Compound, Symmetry, Case, Theory, Remark, Incompressibility [GPa]
Cu2CdSiS2Se2, C2, -, r²SCAN, -, 74
Al₅Gd₃O₁₂ garnet, -, on the lattice of Gd3Ga5O12, r²SCAN, -, 137
tetragonal Ga₂Cu₆Ca, No. 123, on the lattice of CaCu6Si2, HSE, -, 112
hexagonal Cu₂Ru₃Ba, No. 191, -, MACE-MPA-0 (machine-learned potential), -, 111
orthorhombic AlGa₃PSb₃, No. 25, -, PET-MAD-S 1.6 (machine-learned potential), -, 56
Cu2ZnTiS4, I-4, -, HSE12s, -, 73
Pt3Cu3Ga2, Pmmm, on the lattice of Ag3Cu3Ga2, PET-OMat-S (machine-learned potential), -, 113
cubic MoWNbTa, No. 216, -, SevenNet-l3i5 (machine-learned potential), -, 233
trigonal Ca₂CN₂H₂, No. 164, -, PET-OMat-S (machine-learned potential), -, 58
tetragonal Mo₃Ru₅, No. 123, -, SevenNet-l3i5 (machine-learned potential), doubtful: the cell is unstable against strain in DFT, 286
GeSnTe2, P4/mmm, -, GAM, -, 32
tetragonal GaCs₂H₄F, No. 123, -, GGA-PBEsol, -, 21
orthorhombic Li₂SrSiTe₄, No. 23, -, PET-MAD-S 1.6 (machine-learned potential), -, 29
trigonal MnRaTeO₆, No. 149, -, SCAN, -, 98
hexagonal Pt₅W, No. 189, -, PET-OMAD-S (machine-learned potential), -, 277
MgCdBe2Se4, P3m1, -, GGA-PBEsol, -, 59